With DFT-r2SCAN, we obtain for As2 Ba1 O1 Ti2 in P4/mmm, tetragonal an average surface energy of the equilibrium crystal shape of 0.85 J m-2, a degree of flatness of the equilibrium particle shape of 1.52, a degree of elongation of the equilibrium particle shape of 1, a Wadell sphericity of the Wulff polyhedron of 0.92 and a 5 nm particle formation energy of -1.674 eV atom⁻¹.
With DFT-r2SCAN, we obtain for Sc4C2SbHF in P63mc an average surface energy of the equilibrium crystal shape of 0.57 J m-2, an area fraction of the dominant facet family in the Wulff shape of 68 %, a degree of flatness of the equilibrium particle shape of 3.9, a degree of elongation of the equilibrium particle shape of 1, a Wadell sphericity of the Wulff polyhedron of 0.66 and a 5 nm particle formation energy of -1.232 eV atom⁻¹.
Calculations on La1 Nb3 O6 in P6322, hexagonal with DFT-r2SCAN yield an average surface energy of the equilibrium crystal shape of 1.74 J m-2, an area fraction of the dominant facet family in the Wulff shape of 38 %, a degree of flatness of the equilibrium particle shape of 1.06, a degree of elongation of the equilibrium particle shape of 1, a Wadell sphericity of the Wulff polyhedron of 0.93 and a 5 nm particle formation energy of -2.797 eV atom⁻¹.
With r2SCAN+rVV10, we obtain for Mg1 Rb2 S3 in P-1, triclinic an average surface energy of the equilibrium crystal shape of 0.36 J m-2, an area fraction of the dominant facet family in the Wulff shape of 23 %, a degree of flatness of the equilibrium particle shape of 1.13, a degree of elongation of the equilibrium particle shape of 1.23, a Wadell sphericity of the Wulff polyhedron of 0.91 and a 5 nm particle formation energy of -1.192 eV atom⁻¹.
With DFT-r2SCAN, we obtain for Ba2 Cs1 Mo2 O12 Re1 in C2/c, monoclinic an average surface energy of the equilibrium crystal shape of 0.24 J m-2, an area fraction of the dominant facet family in the Wulff shape of 58 %, a degree of flatness of the equilibrium particle shape of 3.09, a degree of elongation of the equilibrium particle shape of 1.03, a Wadell sphericity of the Wulff polyhedron of 0.75 and a 5 nm particle formation energy of -2.467 eV atom⁻¹.
With r2SCAN+rVV10, we obtain for Ag2 Al3 Br2 Li3 Se6 in I-43m, cubic (remark: with most of the surface rearranged) an average surface energy of the equilibrium crystal shape of 0.54 J m-2, a degree of flatness of the equilibrium particle shape of 1, a degree of elongation of the equilibrium particle shape of 1, a Wadell sphericity of the Wulff polyhedron of 0.92 and a 5 nm particle formation energy of -0.964 eV atom⁻¹.
With DFT-r2SCAN, we obtain for As2 Ni1 O4 in P42/mbc, tetragonal an average surface energy of the equilibrium crystal shape of 0.44 J m-2, an area fraction of the dominant facet family in the Wulff shape of 52 %, a degree of flatness of the equilibrium particle shape of 1, a degree of elongation of the equilibrium particle shape of 1.85, a Wadell sphericity of the Wulff polyhedron of 0.86 and a 5 nm particle formation energy of -1.220 eV atom⁻¹.
Calculations on Er3 Si4 Zn4 in P-3m1, trigonal with DFT-r2SCAN yield an average surface energy of the equilibrium crystal shape of 1.01 J m-2, an area fraction of the dominant facet family in the Wulff shape of 37 %, a degree of flatness of the equilibrium particle shape of 1.72, a degree of elongation of the equilibrium particle shape of 1, a Wadell sphericity of the Wulff polyhedron of 0.87 and a 5 nm particle formation energy of -0.374 eV atom⁻¹.
Calculations on Ga2 Ge1 K1 in P4/nmm, tetragonal with r2SCAN+rVV10 yield an average surface energy of the equilibrium crystal shape of 0.39 J m-2, an area fraction of the dominant facet family in the Wulff shape of 57 %, a degree of flatness of the equilibrium particle shape of 2.8, a degree of elongation of the equilibrium particle shape of 1, a Wadell sphericity of the Wulff polyhedron of 0.76 and a 5 nm particle formation energy of -0.124 eV atom⁻¹.
With DFT-r2SCAN, we obtain for ScCu in Cmcm an average surface energy of the equilibrium crystal shape of 1.43 J m-2, an area fraction of the dominant facet family in the Wulff shape of 32 %, a degree of flatness of the equilibrium particle shape of 1.01, a degree of elongation of the equilibrium particle shape of 1.17, a Wadell sphericity of the Wulff polyhedron of 0.95 and a 5 nm particle formation energy of -0.041 eV atom⁻¹.
Calculations on Ca3 Cl2 Cu3 La1 O6 in I4mm, tetragonal with r2SCAN+rVV10 yield an average surface energy of the equilibrium crystal shape of 0.61 J m-2, an area fraction of the dominant facet family in the Wulff shape of 62 %, a degree of flatness of the equilibrium particle shape of 3.41, a degree of elongation of the equilibrium particle shape of 1, a Wadell sphericity of the Wulff polyhedron of 0.73 and a 5 nm particle formation energy of -2.231 eV atom⁻¹.
With DFT-r2SCAN, we obtain for Cu7 Ni14 Rb1 Te2 Zn5 in P4mm, tetragonal an average surface energy of the equilibrium crystal shape of 0.67 J m-2, an area fraction of the dominant facet family in the Wulff shape of 70 %, a degree of flatness of the equilibrium particle shape of 4.58, a degree of elongation of the equilibrium particle shape of 1, a Wadell sphericity of the Wulff polyhedron of 0.64 and a 5 nm particle formation energy of -0.029 eV atom⁻¹.